First-principles data

clean (111) surface of iridium, band of the skeletal bend at N bonded to two C and two Ir (mixed with the rock of CH3 bonded to N; the highest in wavenumber of 3 such; one mode per cell) at the reacting site after the step Ti(NMe2)4 → Ti(NMe2)3* + NMe2*, 1.0 nm² per periodic cell; DFT-PBEsol (remark: not checked against measurements; the product may have lower forms); out-of-plane IR intensity per cell 0.2 km/mol
amorphous In-Ga oxide (In:Ga = 1:5), O atom (bonded to 3 Ga; to 2 Ga without the defect; 3.75 Å from the defect) at interstitial H (charge -1; as a hydroxyl; nearest metals Ga at 2.5 Å, Ga at 2.5 Å, Ga at 2.6 Å, Ga at 2.6 Å and Ga at 2.9 Å); HSE06 on r2SCAN geometries (remark: such values missed their lab check; a learned potential made the glass; metals trap two of the electrons, and in HSE06 such forms are almost never as stable as charge +1; includes a lasting rearrangement of the glass; the sign means little, as η is near 1); ¹⁷O quadrupole coupling constant (C_Q) -5.23 MHz
4H-CSi [P6₃mc], Cl at the C position next to Al at the Si position, ground-state configuration in each charge state; DFT (r2SCAN) (remark: not checked against measurements); trap level Et − Ev (+1/0) 1.99 eV; rate of change with pressure of ET − EV for the (+1/0) level 5 meV/GPa; pressure coefficient of the energy separation from the (+1/0) level up to the CBM -2 meV/GPa
amorphous In-Ga oxide (In:Ga = 3:1), O atom (bonded to 3 In; 3.33 Å from the defect) at interstitial H (charge +1; as a hydroxyl; nearest metals Ga at 2.5 Å, In at 2.6 Å, In at 2.9 Å, In at 3.0 Å and In at 3.1 Å); LAK on r2SCAN geometries (remark: such values missed their lab check; a learned potential made the glass); ¹⁷O quadrupole coupling constant (C_Q) 3.18 MHz